Simulation summary

crystal  space group  case  functional  remark  result
MoO2Br2(a) → MoOBr2(a) + O(a) on the Mo(321) surface with a preadsorbed boron density of 16.2 atoms/nm²  -  1.11 nm² cell  r²SCAN+rVV10//rev-vdW-DF2  the same calculation in rev-vdW-DF2 missed its lab check on clean surfaces' barriers; the barrier may be too high, as the path starts above the reactants' lowest state; the surface itself rearranges; the layer rearranges into a higher form than its reference, and a lower one may exist; the search may have missed a lower arrangement of the layer; a lower path, on which other bonds change too, may exist; further bonds break past the saddle  transition-state energy referenced to the vapour-phase reactant -2.78 eV; change in transition-state energy from the clean surface, with both energies relative to the gas 4.18 eV
single interstitial La atom in a-Ga2O3  -  charge +3, mean over cells  HSE06 on r²SCAN geometries  not checked against measurements; a learned potential made the glass  energy barrier to migrate 10 Å from the most stable site 3.63 eV
gas-phase ligand exchange between ReF6 and Al(C2H5)3 to form Re(C2H5)F5 and Al(C2H5)2F  -  -  ωB97X-D3(BJ)  -  entropy of reaction at 298 K and 1 bar 17.2 J/(mol K); zero-point energy correction to the reaction enthalpy 6.5 kJ mol⁻¹
adsorbate-free Cu(111)  -  surface Cu atom (bonded to 9 Cu, and to 2 C of the adsorbate; 0.2 Å above the adsorbate-free surface's top heavy atom) beside the adsorbed product of the step Et* → CH2=CH2* + H* (earlier: Et is adsorbed alone), coverage 1.14 per nm²  r²SCAN ΔSCF on r²SCAN+rVV10 geometries  the product may have lower forms  Cu 2p3/2 core-level binding energy relative to EF (calibrated against one experimental peak) 933.00 eV; ΔBE(Cu 2p3/2) vs. the substrate peak 0.19 eV; initial-state contribution to the Cu 2p3/2 core-level shift relative to the substrate peak 0.30 eV; ΔBE_final(Cu 2p3/2) vs. substrate peak -0.11 eV
non-crystalline In-Zn oxide of metal composition In:Zn = 1:5  -  In atom (with a share of the trapped electrons; neighbours O at 2.13, 2.20, 2.24, 2.39 and 2.42 Å; nearest metal Zn at 2.60 Å; 3.0 Å from the defect) at interstitial H (charge -1; as a hydroxyl; nearest metals Zn at 2.5 Å, Zn at 2.5 Å, Zn at 2.6 Å, Zn at 2.7 Å and In at 2.9 Å)  r²SCAN ΔSCF  not checked against measurements; a learned potential made the glass; it may ionize in a larger cell; metals trap two of the electrons, and in HSE06 such forms are almost never as stable as charge +1; includes a lasting rearrangement of the glass; without the cell's charged background, about 0.2 eV higher per unit of positive charge  core-electron binding energy shift ΔCEBE of In 3d from the In mean in the defect-free film -0.57 eV
Si2 Ti1  #70  Cd diffusing by the vacancy mechanism, on Si's site, paired with a vacancy of Si, axes a < b < c  DFT (r2SCAN)  -  Bader charge on Cd at the saddle point -0.22 e; local magnetic moment on Cd in the transition state 0 Bohr magnetons; transition-state relaxation volume 13.7 Å^3; shortest Cd–Si separation in the transition-state geometry 2.63 Å; shortest Cd–Ti separation in the transition-state geometry 2.66 Å
second transition state for Si–O bond cleavage by aqueous F⁻ in the SiO2 cluster model Si(OH)2F-OSiH3  -  2 further explicit waters, etchant at 1 mol/L, associative path; at this point: Si-O breaks  B3LYP-D4/C-PCM  -  Si–O(leaving group) distance 2.539 Å; magnitude of the imaginary frequency ν‡ 130 cm⁻¹
hexagonal La2O3(0001) hydroxylated to 10.0 OH/nm²  -  reaction OH* + phenol → OPh* + H2O (surface group's replacement), 1.20 nm² cell  rev-vdW-DF2//r²SCAN+rVV10  not checked against measurements; the product isn't quite the equation's  ΔE_rxn from the separated reactants to the separated products -0.54 eV; reaction energy excluding product desorption (separated reactants to adsorbed products) -1.15 eV; energy required to desorb the gaseous product 0.61 eV
AlI3_ad on the IrAl(110) facet terminated by both Al and Ir and already bearing F adatoms at an areal density of 9.8 nm⁻²  -  1.02 nm² cell  RPBE//rev-vdW-DF2  the same calculation in rev-vdW-DF2 missed its lab check on clean surfaces; the surface itself rearranges; the layer rearranges into a higher form than its reference, and a lower one may exist; an adsorbate has partly split; it may split as it lands; a ligand has nearly left the adsorbed molecule; the layer has a lower arrangement that the search missed; the search may have missed a lower arrangement of the layer; may include a further rebuilding of the surface  adsorption energy E_ads (negative = bound) -1.59 eV
cyclo[C(CH2)CHCHCHCH](ads) → cyclo[C(CH2)CCHCHCH](ads) + H(ads) on Si-terminated ZrSi2(021), axes ordered c < a < b  -  -  harmonic transition-state theory on optB88-vdW//rev-vdW-DF2  the same calculation in rev-vdW-DF2 missed its lab check on barriers  log10(kf/s⁻¹) at 200 °C 5.7; log10(kf/s⁻¹) at 300 °C 7.0; log10(kf/s⁻¹) at 400 °C 7.9; log10 of the reverse rate coefficient in s⁻¹ per surface site at 300 °C, for unit coverages of the reacting species 3.3; log₁₀ of the surface reaction probability per collision from the gas phase at 300 °C 0.0
Mo1 Si2  #139  (001) cleavage with Mn replacing Mo atoms at the fracture plane, C11b structure, 2.44 Mn per nm² or 1 per 4 primitive cells of the plane, neutral cell, cut between atomic planes 1.33 Å apart, with Si outermost on both sides  DFT (r2SCAN)  -  decohesion energy without relaxation at a separation of 0.25 Å beyond the equilibrium interplanar spacing 0.393 J/m²; decohesion energy without relaxation at a separation of 0.45 Å beyond the equilibrium interplanar spacing 1.015 J/m²; decohesion energy without relaxation at a separation of 0.55 Å beyond the equilibrium interplanar spacing 1.356 J/m²; decohesion energy without relaxation at a separation of 0.65 Å beyond the equilibrium interplanar spacing 1.696 J/m²; decohesion energy without relaxation at a separation of 0.9 Å beyond the equilibrium interplanar spacing 2.498 J/m²; decohesion energy without relaxation at a separation of 1.4 Å beyond the equilibrium interplanar spacing 3.694 J/m²
Al3 Hf1  #139  self-supporting film (orientation (112), thickness 0.94 nm), D022 structure, 4 atomic layers, 300 K, current along [1-10]  DFT (r2SCAN)  not checked against measurements  ballistic-limit G/W (chemical potential shift Δμ = -0.2 eV) 4.64 G₀/nm; ballistic-limit G/W (chemical potential shift Δμ = -0.1 eV) 4.91 G₀/nm; ballistic-limit G/W (chemical potential shift Δμ = +0.1 eV) 4.46 G₀/nm; ballistic-limit G/W (chemical potential shift Δμ = +0.2 eV) 4.44 G₀/nm
bixbyite In2O3  #206  N atom occupying an O lattice site adjacent to a Ti atom occupying an In lattice site, in its lowest form at each charge  DD-r²SCAN  the supercell may bias an open shell's anisotropy; not checked against measurements  lower bound over defect orientations of the formation energy change per unit tensile biaxial strain in the (001) plane, charge +3, Fermi level at VBM -85 meV/%; maximum dE_f/dε over defect orientations for biaxial tensile strain in the (001) plane, q = +3, EF at the VBM 32 meV/%; strain derivative of the defect formation energy for uniaxial stress along [110] (tensile strain positive), charge state +3, EF at the VBM, minimum over defect orientations -32 meV/%; upper limit over orientations of the formation energy vs. tensile strain slope, uniaxial stress along [110], charge +3, Fermi energy at the valence band edge 25 meV/%
the aqueous cleavage of the In-O bond of In(OH)2(H2O)-OSn(OH)3 (a cluster model of an oxide of In, Ga, Zn or Sn, such as IGZO or ITO) by acid hydrolysis with H3O⁺  -  3 further explicit waters, etchant at 1 mol/L, hydrolysis  PBE0-D3(BJ)/SMD//B3LYP-D4  this method missed its lab check; includes the metal's uptake of water; the metal may hold too few waters; forms with a further bridge, which can be much lower, were left out  relative Gibbs energy of the post-reaction complex (25 °C, separated reactants as zero) -80.7 kJ mol⁻¹
clean InP(110)  -  reaction H2O → OH* + H* (dissociative adsorption), 1.47 nm² cell  ωB97M-V//r²SCAN+rVV10  r2SCAN+rVV10 missed its lab check on barriers  transition-state energy relative to the adsorbed state 1.51 eV; ETS − E(separated reactants) 0.57 eV; Ea,rev (from an intermediate) 0.33 eV
Si0.5Ge0.5(100) surface with OH on the Si atom and H on the Ge atom of every dimer, on alternating sides of the dimer row  -  etch step (*Ge)(*GeH)(*Si)Si(OH) + HBr(g) → (*Ge)(*Si)SiBr(OH) + *GeH2 (HBr breaking the Si-Ge dimer bond), at the Si that starts bonded to O at 1.66, Si at 2.36, Ge at 2.40 and Ge at 2.46 Å, whose 2.46 Å bond breaks, 1.22 nm² cell  rev-vdW-DF2//r²SCAN+rVV10  not checked against measurements; one random arrangement of the alloy  pre-reaction adsorption energy (negative = favorable) -0.46 eV; ΔE (separated reactants → product) -1.02 eV